Q: What does r²SCAN+rVV10 with HSE06 band edges give for the 1L-α-In₂Se₃ (tetrahedral In down)/TaN (110) interface (remark: the sheet didn't stay whole; this method failed a lab check: a barrier's change between two contacts, against spectra)?
A: The electron injection barrier is 0.527 eV and the hole injection barrier is 1.01 eV.

Task: estimate the r2SCAN result for Sr₂YSbO₆ in P2₁/c, No. 14 (partner: Al(001), face: (0 1 0)).
Answer: W_adh with Al(001) (DFT, r²SCAN) 1.78 J m-2, wetting ratio with the aluminum (001) surface calculated using the r²SCAN meta-GGA 0.83 and specific interfacial energy in contact with aluminum (001) using the r2SCAN functional 0.68 J m-2

Q: What does r²SCAN+rVV10 give for the trigonal MgCl₂ (0001)/hexagonal Ba₄Ta₂O₉ (0001) interface?
A: The interface separation energy is 0.167 J m-2, the shortest film–substrate distance is 3.38 Å and the interface dipole potential is 0.133 eV.

Q: What does evGW0 give for pyrite-type SiN₂?
A: The theoretical band gap is 7.5 eV.